We ran B2GP-PLYP-D3(BJ)//ωB97X-D3(BJ) on the gas-phase ion-pair formation e⁻ + ZnEt(tBu) → Zn(tBu)⁺ + C2H5⁻ + e⁻ (remark: not checked against measurements) and found that its thermodynamic threshold (T = 0 K) is 9.48 eV.
We ran PBE0-D3(BJ)//ωB97X-D3(BJ) on gaseous PtO(OH)2 (name: dihydroxooxoplatinum) and found that its singlet–triplet electronic energy gap (ET − ES) is 0.32 eV.
When HCN* → CN* + H* on Al/Ni-terminated NiAl(110) with 7.5 preadsorbed Al(CH₃) per nm² (simulation cell of 0.94 nm² in the surface plane) is calculated with harmonic transition-state theory on RPBE//rev-vdW-DF2 (remark: the barrier may be too high, as the path starts above the reactants' lowest state; the saddle has no imaginary mode on a rigid slab; the layer rearranges into a higher form than its reference, and a lower one may exist; may be too fast, as any rise to the separated fragments isn't counted), the log10 of the unblocked reaction probability per gas-surface encounter at 300 °C (no blocking by the layer) is -22.8.
When Si(OEt)4 adsorbed on bare Co(0001) (associative (non-dissociative) adsorption at 0.68 nm⁻²) is calculated with r2SCAN+rVV10, the distortion energy of the surface on adsorption is 0.17 eV, the distortion energy of the adsorbate, E_dist,ads is 0.28 eV, the ΔE_int of the deformed adsorbate and slab is -2.07 eV and the change in nonlocal dispersion energy on adsorption is -0.95 eV.
When wurtzite GaN with 16.7% La on the cation sublattice ((0001) film, equibiaxial strain +3%, one SQS realization, cell contents Ga₄₀La₈N₄₈) is calculated with HSE06 on r2SCAN+rVV10 geometries (remark: this method missed its lab check), the calculated bandgap (counting any defect levels) is 2.4 eV.
When a single gas-phase pair of neutral Mg and I atoms (energies in the center-of-mass system, classical scattering by the repulsive branch of the lowest state identified) is calculated with scalar-relativistic Hartree-Fock (remark: not checked against measurements), the diffusion cross section at 100 eV is 4.04 Å², the diffusion cross section at 300 eV is 2.35 Å², the diffusion cross section at 1000 eV is 1.18 Å² and the diffusion cross section at 3000 eV is 0.552 Å².
When S_O in monoclinic hafnium dioxide (O site, CN = 3 (Hf), d_avg = 2.08 Å, M = 0 μB (q = +8), 1 μB (q = +7)) is calculated with DD-r2SCAN (remark: it has rearranged away from the named sites; the same atoms are lower as another defect; one charge is never the lowest (negative U); an unsure charge correction; such values missed their lab check), the Eem for electron capture at q = +8 (vertical, if radiative) is 2.06 eV.
We ran PBEsol on r2SCAN+rVV10 geometries on GdAlO₃ perovskite (Pnma, stress-free, axes apc ≤ bpc ≤ cpc) (remark: not checked against measurements) and found that its ⟨Z*aa⟩ of O is -2.27 e, its mean oxygen dynamical effective charge along the b axis is -2.34 e and its mean Z*cc(O) is -2.34 e.
We ran RPBE//r2SCAN+rVV10 on the etch step (*Ge)(*GeF)(*Si)SiF + HF(g) → (*GeF)(*Si)SiF2 + *GeH (HF breaking the Si-Ge back bond) on (100) surface of Si₀.₅Ge₀.₅ in the 2×1 reconstruction with one F at each end of every dimer (target Si bound before the step to F at 1.59 Å, another Si at 2.35 Å and two Ge neighbours at 2.39 and 2.47 Å, 2.39 Å bond severed, in-plane cell area 1.22 nm²) (remark: not checked against measurements; one random arrangement of the alloy) and found that its E_ads of the reactant (negative if bound) is -0.14 eV and its reaction energy ΔEr (product relative to isolated reactants) is -0.07 eV.
When an N dangling bond (backed by three Ga) near the interface of Si3N4 on GaN(1-100) (1.0 Å into the GaN from interface 2, total charge 0, reaction: N• + H2 → N-H + H) is calculated with HISS (remark: one path at one site in one model; the start was held apart, and is no minimum; not checked against measurements), the initial-state energy relative to the isolated neutral dangling bond and gas-phase H₂ is 1.06 eV.
When AlCl₃ on the α-cristobalite SiO₂(101) facet with 4.9 Si–CH₃ moieties per nm² (associative (non-dissociative) adsorption at 0.61 nm⁻²) is calculated with r2SCAN+rVV10 (remark: not checked against measurements; counts from the monomer, though the vapour can be largely dimers), the adsorption energy E_ads (negative = exothermic) is -0.82 eV.
We ran transition-state theory on r2SCAN+rVV10 on the reaction O-H* + SiH3(NiPr2) → O-SiH3* + HNiPr2 (first ligand exchange) on hydroxylated α-Al₂O₃ substrate, (0001) face, bridging OH site density 15.3 nm⁻² (1.37 nm² slab cell) (remark: this method missed its lab check on barriers) and found that its log10 of the rate constant in s⁻¹ from the adsorbed state at 100 °C is 0.3, its log10 of the rate constant in s⁻¹ from the adsorbed state at 200 °C is 2.8, its log10 of the rate constant in s⁻¹ from the adsorbed state at 300 °C is 4.4 and its log10 of the rate constant in s⁻¹ from the adsorbed state at 400 °C is 5.5.
When Ni_Si-V_Si pair in dinickel silicide (Pnma) is calculated with RPBE + transition-state theory with r2SCAN vibrations (remark: the same calculation in r2SCAN missed its lab check on diffusion in compounds; a lower path may exist), the log₁₀ of the defect's own diffusivity parallel to a (cm²/s, not multiplied by defect concentration) at 300 °C is -18.8.
When a vacancy of Ga next to interstitial H in InGaZnO4 (P2/m) (Ga and Zn ordered in rows, charge -1, spin 1/2, about C1 symmetry, nucleus: Zn with 4 O at 1.91 to 2.00 Å, 2.3 Å from the atom with the most spin) is calculated with PBEsol on HSE06 geometries (remark: this charge is never the stable one; the isotropic part lacks core polarization), the a_iso(⁶⁷Zn) is -21.1 MHz and the ⁶⁷Zn anisotropic hyperfine constant b (A∥ = a + 2b) is 6.24 MHz.
We ran HSE06 on N on O's site in amorphous Ga-Zn oxide (Ga:Zn = 1:5) (mean over 3 sites with 1 Ga + 2 Zn around the replaced O) (remark: a learned potential made the glass; not checked against measurements, and a related check on crystals missed) and found that its (+/−) charge transition level above the VBM is 1.89 eV.
We ran RPBE on rescaled r2SCAN geometries on the substitutional-interstitial Cu-H pair (Cu on the Al site) in aluminium (Fm-3m) (supercell of 108 sites, pair distance 3.27 Å, 2 shared host neighbours, H with 4 neighbouring Al) (remark: not checked against measurements; takes r2SCAN's k-mesh correction, which is too large for this functional) and found that its pair binding energy (positive when binding is favorable) is 0.011 eV.
We ran rev-vdW-DF2//r2SCAN+rVV10 on hydroxylated anatase TiO₂(001) (4.7 terminal OH per nm²) with adsorbed WCl₆ (associative (non-dissociative) adsorption at 0.78 nm⁻²) (remark: not checked against measurements; the real surface's reconstruction is left out) and found that its adsorption energy E_ads (negative = exothermic) is -0.45 eV.
When the post-reactive complex for SnCl₄ + AlH(CH₃)₂ → SnHCl₃ + Al(CH₃)₂Cl (ligand exchange, gas phase) (calculated as a singlet) is calculated with PBE0-D3(BJ)//ωB97X-D3(BJ) (remark: not checked against measurements), the enthalpy at 298 K with respect to the infinitely separated reactants is -151.6 kJ/mol.
We ran ωB97M-V/C-PCM//B3LYP-D4 with no outer waters on the anation of [La(H₂O)₉]³⁺ by C₂H₄NO₂⁻ in aqueous medium to yield [La(C₂H₄NO₂)(H₂O)₈]²⁺ and H₂O (ligand, in any protonation state: glycinate) (remark: the same calculation in ωB97M-V/SMD missed its lab check) and found that its common logarithm of the equilibrium binding constant at 25 °C is 12.6.
We ran r2SCAN on an isolated 1.1 nm thick (100) slab of molybdenum (Im-3m) (slab of 7 atomic layers, ordered N adlayer (10.1 atoms/nm²) on the top surface, 300 K, transport along [011]) (remark: not checked against measurements; magnetic here, unlike the bulk, perhaps spuriously; another spin state competes; for the clean film: functionals differ widely on its moments) and found that its G_bal/G_bal,clean along the same crystal direction is 0.896.
When the first transition state in the aqueous cleavage of the Al-O bond of Al(OH)2(H2O)-OAl(OH)2(H2O) (a cluster model of Al2O3) by oxalic acid (3 further explicit waters, etchant at 1 mol/L, a path on which the metal first binds the new group; at this point: Al-O forms and 2 H transfers) is calculated with B3LYP-D4/C-PCM, the internuclear distance of the scissile Al–O bond to the leaving group is 1.887 Å, the magnitude of the unstable-mode frequency is 687 cm-1, the r(Al–O, forming) is 2.156 Å and the bond angle between the attacking and departing groups is 174 °.
When pyridine adsorbed on bare NiSi(010), in the setting Pnma, whose b is the shortest axis (associative (non-dissociative) adsorption at 0.89 nm⁻²) is calculated with vdW-DF2 (remark: not checked against measurements; the thin slab distorts; the surface is metastable, as it has a lower form), the adsorption energy E_ads (negative = exothermic) is -0.63 eV.
We ran CCSD(T)//ωB97X-D3(BJ) on dissociative ionization of gaseous C₂F₃Br to CFBr⁺ + CF₂ + 2e⁻ by electron impact (parent molecule: bromotrifluoroethylene) and found that its thermodynamic threshold (T = 0 K) is 13.37 eV.
We ran r2SCAN on antipolar orthorhombic (Pbca) HfO2 with La on 12.5% of the cation sites, Ti on 6.25% of the cation sites and compensating vacancies on 3.12% of the O sites (stress-free, one quasi-random Hf26La4Ti2O62 cell) (remark: not checked against measurements) and found that its pseudocubic short-axis length is 5.080 Å, its intermediate axis length of the pseudocubic unit cell is 5.162 Å and its max(apc, bpc, cpc) is 5.255 Å.